Calculated properties

MS2 run on Sn5SiN8 (Pm, No. 6) finished: mixing energy relative to Si3N4 and Sn3N4 in the P63/m structure = 73.52 meV atom⁻¹
GGA-PBEsol run on Sn3Si3N8 (Pm, No. 6) finished: mixing energy relative to Si3N4 and Sn3N4 in the P63/m structure = 117.3 meV atom⁻¹